xenon (P6₃/mmc, no. 194), under 1.5 GPa by rVV10 (remark: without LO-TO splitting) => highest-frequency Γ mode without LO–TO splitting 79 cm^-1
RuCo₂Ni (Cm, no. 8), +3% biaxial strain parallel to (010) by PBEsol (remark: doubtful) => energy relative to the unstrained structure 25.10 meV per atom
LiTiPt₆ (P4/mmm, no. 123) by PET-OMat-S (machine-learned potential) => second-order elastic constant C44 119.3 GPa, Poisson's ratio from the Hill-averaged bulk and shear moduli 0.293, v_L (polycrystal) 4.389 km/s, v_t (polycrystal) 2.375 km/s, θ_D^el 320.6 K
MnPt2 (I41/amd) by MACE-MPA-0 (machine-learned potential) => cell volume per atom 15.3 A^3/atom